First-principles data

## sapphire (Al2O3), defect pair of a C-on-O substitution and a C-on-Al substitution, charge +3, C1 symmetry, atom: the defect's C with the longer distance to its nearest O, with 2 O, 1 C and 1 Al as neighbours
r2SCAN meta-GGA results
remark: the structure may be metastable in r2SCAN
single-atom (Einstein) wavenumber (stiffest axis, with all other atoms held): 986 cm-1
single-atom (Einstein) wavenumber (middle axis, with all other atoms held): 819 cm-1
single-atom (Einstein) wavenumber (softest axis, with all other atoms held): 681 cm-1

## β-Si3N4 (P63/m), C on Si's site next to Ti on Si's site, charge 0, Cs symmetry, atom: the defect's C, with 4 N as neighbours
r2SCAN meta-GGA results
single-atom (Einstein) wavenumber (stiffest axis, with all other atoms held): 794 cm-1
single-atom (Einstein) wavenumber (middle axis, with all other atoms held): 767 cm-1
single-atom (Einstein) wavenumber (softest axis, with all other atoms held): 762 cm-1

## InGaZnO4 (P2/m), Al on Zn's site next to interstitial O, Ga and Zn ordered in rows, charge -1, C1 symmetry, atom: the defect's Al, with 5 O as neighbours
r2SCAN meta-GGA results
remark: further local modes may be missing
single-atom (Einstein) wavenumber (stiffest axis, with all other atoms held): 534 cm-1
single-atom (Einstein) wavenumber (middle axis, with all other atoms held): 509 cm-1
single-atom (Einstein) wavenumber (softest axis, with all other atoms held): 356 cm-1

## α-quartz SiO2 (P3221), interstitial C, charge -2, C1 symmetry, atom: the defect's C, with 1 O and 2 Si as neighbours
r2SCAN meta-GGA results
single-atom (Einstein) wavenumber (stiffest axis, with all other atoms held): 1017 cm-1
single-atom (Einstein) wavenumber (middle axis, with all other atoms held): 852 cm-1
single-atom (Einstein) wavenumber (softest axis, with all other atoms held): 377 cm-1